Calculated properties

With OFR2, we obtain for a neutral Zr-site vacancy (V_Zr) in Sc3Zr (space group C2/m) (32-atom cell) a density of states within about 0.4 eV of the Fermi energy of 1.578 states/eV per atom.
With r²SCAN, we obtain for Lu substituting for Mo (site 1 of 2) in MoN (space group P63/mmc) (1 in 16) a density of states within about 0.4 eV of the Fermi energy of 0.383 states/eV per atom.